A 2D form of ZrTiSe2Te2 in No. 10 (3 monolayers) was studied in rVV10, where its energy of cleavage equals 0.45 J/m^2.
a NaCuZrTe3(001) slab in No. 62 (16.3 Å thick film) was studied in HSE06, where its IP equals 5.04 eV.
Within r2SCAN+rVV10, neutral Al_i in Ga4AlAs3Sb2 in No. 8 (30-atom simulation cell, with respect to the elemental phases) (remark: doubtful: it includes the strain energy of another functional's geometry) is found to have a formation energy of 2.91 eV.
Within EAM (force field), Fe2Pt2Ni3 in No. 12 is found to have a lowest optical-branch frequency at the BZ center (negative for an imaginary mode) of 74.23 cm-1.
N substituting for O (6-fold site) in Rb2LaNb2O7Cl in P4/mmm (14.3% N) was studied in HSE06 (remark: doubtful: differences from other cells or methods may come from unequal k-meshes, smearings or other settings), where its largest on-site spin moment equals 0.623 Bohr magnetons.
RbKH2I4 in No. 97 was studied in PBEsol, where its polycrystalline longitudinal sound velocity equals 2.156 km s⁻¹, its shear sound speed (polycrystalline) equals 1.184 km s⁻¹ and its elastic Debye temperature θD equals 120.0 K.
Within r2SCAN, the (11-20) surface of RbFeO6I in P312 (10.1 Å film) (remark: doubtful) is found to have a magnetization M of 0.33 μB per atom.
Within LAK, neutral v_V in VNbO4 in No. 15 (24-atom simulation cell, with respect to the elemental phases) (remark: doubtful: it includes the strain energy of another functional's geometry) is found to have a formation energy of 4.64 eV.
A 2D form of Ta3CSe3 in No. 148 (1-layer) was studied in r2SCAN (remark: doubtful: the average over energy may be far from the value at the Fermi level itself, and can even change the other way), where its mean density of states in a window of roughly ±0.2 eV centred on EF equals 0.361 states/eV per atom.
Within BEEF-vdW, Cr in No. 223 is found to have a mean density of states in a window of roughly ±0.4 eV centred on EF of 0.854 states/eV per atom.
Within SevenNet-0 (machine-learned potential), Rb2MgHF3 in No. 71 is found to have a compression modulus of 32 GPa.
Cs2Li2HfSe4 in C222 was studied in r2SCAN, where its lattice parameter a equals 6.368 Å, its b lattice parameter equals 14.31 Å and its unit-cell parameter c equals 6.351 Å.
Within r2SCAN, Ir substituting for In in InGaS3 in P61 (1 in 6) is found to have a substitution energy of 2.34 eV.
Within r2SCAN, a 2D form of CaThI6 in No. 12 (3 monolayers) is found to have a calculated VBM–CBM gap of 3.12 eV.
Neutral Ca_Ba in BaCaCuBiO5 in No. 99 (cell size N_atoms = 36) was studied in HISS, where its total spin moment per cell equals 4.498 Bohr magnetons and its largest on-site spin moment equals 0.786 Bohr magnetons.
Within PBEsol, Gd_Y (6-fold site) in Y3InN2 in No. 194 (substituted fraction x = 1/18) is found to have a substitution energy of 0.23 eV.
The (100) surface of Fe5Rh in C2/m (8.6 Å film) was studied in HSE06, where its calculated VBM–CBM gap equals 0.00 eV.
Within r2SCAN, Sb_Pb in PbCdSn2Te4 in No. 10 (substituted fraction x = 1/4) is found to have a lattice parameter a of 7.752 Å, a b lattice parameter of 4.483 Å, a unit-cell parameter c of 7.782 Å, a ⟨d⟩ from the doped site to its 6 NNs of 3.133 Å and a relative variation of the volume per atom of -0.610 %.
A 2D form of VTe2 in No. 160 (1-layer) was studied in r2SCAN+D3(BJ), where its avg. NN distance rNN equals 2.709 Å, its vertical height h between the lowest and highest atoms equals 3.475 Å and its lattice parameter a equals 3.600 Å.
CaPd4Sn2 in No. 140 was studied in optPBE-vdW, where its mean density of states in a window of roughly ±0.4 eV centred on EF equals 0.408 states/eV per atom.
Within B1WC, Sn_In (next to 2 As and 2 Te) in AgIn3As2Te2 in No. 115 (substituted fraction x = 1/12) is found to have a largest on-site spin moment of 0.110 Bohr magnetons.
Neutral V_Al in CrAl in No. 129 (cell size N_atoms = 32) was studied in HSE06, where its mean density of states in a window of roughly ±0.4 eV centred on EF equals 0.366 states/eV per atom.
Within r2SCAN, Zn8Se4TeS3 in No. 160 is found to have a direction-averaged hole mass mh (harmonic mean) of 0.318 m_0 and a ΔE_mix vs. R3m Zn2SeTe and R3m Zn2SeS of 14.25 meV per atom.
The (100) surface of MgLaSn in P4/nmm (9.2 Å film) was studied in r2SCAN, where its calculated VBM–CBM gap equals 0.00 eV.